First-principles data

Crystal & Symmetry & Theory & Result \\
\hline
trigonal Fr$_3$H$_2$I & P-3m1 & r2SCAN+SOC & SOC-induced valence-band spin splitting 0.00 meV; k-linear spin-splitting coefficient of the valence band 0.00 eV Å; conduction-band spin splitting Δ$_c$ 0.00 meV; coefficient α of the linear-in-k spin splitting in the conduction band 0.00 eV Å \\
orthorhombic VOF$_3$ (vanadyl trifluoride) & Pna2$_1$ & r2SCAN+SOC & SOC-induced valence-band spin splitting 0.00 meV; conduction-band spin splitting Δ$_c$ 6 meV \\
orthorhombic AlCdF$_6$Rb & Imma & r2SCAN+SOC & SOC-induced valence-band spin splitting 0.00 meV; k-linear spin-splitting coefficient of the valence band 0.00 eV Å; conduction-band spin splitting Δ$_c$ 0.00 meV; coefficient α of the linear-in-k spin splitting in the conduction band 0.00 eV Å \\
Mg$_2$BN$_2$Cl & Pbca, orthorhombic & r2SCAN+SOC & SOC-induced valence-band spin splitting 0.00 meV; k-linear spin-splitting coefficient of the valence band 0.00 eV Å; conduction-band spin splitting Δ$_c$ 0.00 meV; coefficient α of the linear-in-k spin splitting in the conduction band 0.00 eV Å \\
RbKAu4As2 & I-4 & r2SCAN+SOC & SOC-induced valence-band spin splitting 5 meV; k-linear spin-splitting coefficient of the valence band 0.33 eV Å; conduction-band spin splitting Δ$_c$ 59 meV \\
monoclinic Se$_3$SnSr$_2$ & C2/c & r2SCAN+SOC & SOC-induced valence-band spin splitting 0.00 meV; k-linear spin-splitting coefficient of the valence band 0.00 eV Å; conduction-band spin splitting Δ$_c$ 0.00 meV; coefficient α of the linear-in-k spin splitting in the conduction band 0.00 eV Å \\
trigonal As$_2$Cs$_2$O$_8$Zr & P-3 & r2SCAN+SOC & SOC-induced valence-band spin splitting 0.00 meV; k-linear spin-splitting coefficient of the valence band 0.00 eV Å; conduction-band spin splitting Δ$_c$ 0.00 meV; coefficient α of the linear-in-k spin splitting in the conduction band 0.00 eV Å \\
tetragonal CsH$_2$S$_2$Tl & I4/m & r2SCAN+SOC & SOC-induced valence-band spin splitting 0.00 meV; k-linear spin-splitting coefficient of the valence band 0.00 eV Å; conduction-band spin splitting Δ$_c$ 0.00 meV; coefficient α of the linear-in-k spin splitting in the conduction band 0.00 eV Å \\
tetragonal AgLa$_5$S$_8$ & I-4 & r2SCAN+SOC & SOC-induced valence-band spin splitting 0.00 meV; conduction-band spin splitting Δ$_c$ 0.00 meV \\
triclinic BeCl$_3$H$_4$N & P1 & r2SCAN+SOC & SOC-induced valence-band spin splitting 1 meV; conduction-band spin splitting Δ$_c$ 0.00 meV \\
monoclinic Au$_2$CuRbS$_2$ & C2/m & r2SCAN+SOC & SOC-induced valence-band spin splitting 0.00 meV; k-linear spin-splitting coefficient of the valence band 0.00 eV Å; conduction-band spin splitting Δ$_c$ 0.00 meV; coefficient α of the linear-in-k spin splitting in the conduction band 0.00 eV Å \\
tetragonal Al$_2$BaSe$_4$ & P4/nbm & r2SCAN+SOC & SOC-induced valence-band spin splitting 0.00 meV; k-linear spin-splitting coefficient of the valence band 0.00 eV Å; conduction-band spin splitting Δ$_c$ 0.00 meV; coefficient α of the linear-in-k spin splitting in the conduction band 0.00 eV Å \\
KYGe2Br8 & P-1 & r2SCAN+SOC & SOC-induced valence-band spin splitting 0.00 meV; k-linear spin-splitting coefficient of the valence band 0.00 eV Å; conduction-band spin splitting Δ$_c$ 0.00 meV; coefficient α of the linear-in-k spin splitting in the conduction band 0.00 eV Å \\
triclinic C$_{16}$H$_{12}$ClFN$_2$ & P-1 & r2SCAN+SOC & SOC-induced valence-band spin splitting 0.00 meV; k-linear spin-splitting coefficient of the valence band 0.00 eV Å; conduction-band spin splitting Δ$_c$ 0.00 meV; coefficient α of the linear-in-k spin splitting in the conduction band 0.00 eV Å \\
monoclinic ordered Rb$_{0.5}$K$_{0.25}$Na$_{0.25}$I & P2/m & r2SCAN+SOC & SOC-induced valence-band spin splitting 0.00 meV; k-linear spin-splitting coefficient of the valence band 0.00 eV Å; conduction-band spin splitting Δ$_c$ 0.00 meV; coefficient α of the linear-in-k spin splitting in the conduction band 0.00 eV Å \\
RbBaInP2 & C2/m & r2SCAN+SOC & SOC-induced valence-band spin splitting 0.00 meV; k-linear spin-splitting coefficient of the valence band 0.00 eV Å; conduction-band spin splitting Δ$_c$ 0.00 meV; coefficient α of the linear-in-k spin splitting in the conduction band 0.00 eV Å \\
orthorhombic Na$_2$SO$_4$ (anhydrous sodium sulfate) & Cmcm & r2SCAN+SOC & SOC-induced valence-band spin splitting 0.00 meV; k-linear spin-splitting coefficient of the valence band 0.00 eV Å; conduction-band spin splitting Δ$_c$ 0.00 meV; coefficient α of the linear-in-k spin splitting in the conduction band 0.00 eV Å \\
Sc(NH3)(NH2)F2 & P21/c & r2SCAN+SOC & SOC-induced valence-band spin splitting 0.00 meV; k-linear spin-splitting coefficient of the valence band 0.00 eV Å; conduction-band spin splitting Δ$_c$ 0.00 meV; coefficient α of the linear-in-k spin splitting in the conduction band 0.00 eV Å \\
monoclinic CdP$_2$ (cadmium diphosphide) & P2$_1$/c & r2SCAN+SOC & SOC-induced valence-band spin splitting 0.00 meV; k-linear spin-splitting coefficient of the valence band 0.00 eV Å; conduction-band spin splitting Δ$_c$ 0.00 meV; coefficient α of the linear-in-k spin splitting in the conduction band 0.00 eV Å \\
CsGa(SO4)2 & P-3 & r2SCAN+SOC & SOC-induced valence-band spin splitting 0.00 meV; k-linear spin-splitting coefficient of the valence band 0.00 eV Å; conduction-band spin splitting Δ$_c$ 0.00 meV; coefficient α of the linear-in-k spin splitting in the conduction band 0.00 eV Å \\
alpha′-aluminium hydride & - & r2SCAN+SOC & SOC-induced valence-band spin splitting 0.00 meV; k-linear spin-splitting coefficient of the valence band 0.00 eV Å; conduction-band spin splitting Δ$_c$ 0.00 meV; coefficient α of the linear-in-k spin splitting in the conduction band 0.00 eV Å \\
triclinic C$_5$K$_2$N$_8$O$_9$ & P-1 & r2SCAN+SOC & SOC-induced valence-band spin splitting 0.00 meV; k-linear spin-splitting coefficient of the valence band 0.00 eV Å; conduction-band spin splitting Δ$_c$ 0.00 meV; coefficient α of the linear-in-k spin splitting in the conduction band 0.00 eV Å \\
monoclinic C$_6$H$_{12}$N$_2$O$_8$ & P2$_1$/c & r2SCAN+SOC & SOC-induced valence-band spin splitting 0.00 meV; k-linear spin-splitting coefficient of the valence band 0.00 eV Å; conduction-band spin splitting Δ$_c$ 0.00 meV; coefficient α of the linear-in-k spin splitting in the conduction band 0.00 eV Å \\
orthorhombic AsMg$_2$N$_3$ & Cmc2$_1$ & r2SCAN+SOC & SOC-induced valence-band spin splitting 0.00 meV; conduction-band spin splitting Δ$_c$ 0.00 meV \\
tetragonal Na$_4$Se$_4$Sn & P-42$_1$c & r2SCAN+SOC & SOC-induced valence-band spin splitting 0.00 meV; k-linear spin-splitting coefficient of the valence band 0.08 eV Å; conduction-band spin splitting Δ$_c$ 0.00 meV \\
rhombohedral Ba$_6$Lu$_2$Mo$_3$O$_{18}$ & R-3m & r2SCAN+SOC & SOC-induced valence-band spin splitting 0.00 meV; k-linear spin-splitting coefficient of the valence band 0.00 eV Å; conduction-band spin splitting Δ$_c$ 0.00 meV; coefficient α of the linear-in-k spin splitting in the conduction band 0.00 eV Å \\
monoclinic BK$_2$LiO$_3$ & C2 & r2SCAN+SOC & SOC-induced valence-band spin splitting 1 meV; conduction-band spin splitting Δ$_c$ 0.00 meV \\
orthorhombic NaB$_3$H$_8$ (sodium octahydridotriborate) & Pmn2$_1$ & r2SCAN+SOC & SOC-induced valence-band spin splitting 0.00 meV; conduction-band spin splitting Δ$_c$ 0.00 meV \\
GaAl3O6 & P-1 & r2SCAN+SOC & SOC-induced valence-band spin splitting 0.00 meV; k-linear spin-splitting coefficient of the valence band 0.00 eV Å; conduction-band spin splitting Δ$_c$ 0.00 meV; coefficient α of the linear-in-k spin splitting in the conduction band 0.00 eV Å \\
monoclinic CaHfNa$_2$Se$_4$ & P2/m & r2SCAN+SOC & SOC-induced valence-band spin splitting 0.00 meV; k-linear spin-splitting coefficient of the valence band 0.00 eV Å; conduction-band spin splitting Δ$_c$ 0.00 meV; coefficient α of the linear-in-k spin splitting in the conduction band 0.00 eV Å \\
Ba8P5At & I-4 & r2SCAN+SOC & SOC-induced valence-band spin splitting 1 meV; k-linear spin-splitting coefficient of the valence band 0.07 eV Å; conduction-band spin splitting Δ$_c$ 0.00 meV \\
orthorhombic Cu$_2$S$_4$TaTl & Ama2 & r2SCAN+SOC & SOC-induced valence-band spin splitting 0.00 meV; conduction-band spin splitting Δ$_c$ 140 meV; coefficient α of the linear-in-k spin splitting in the conduction band 0.89 eV Å \\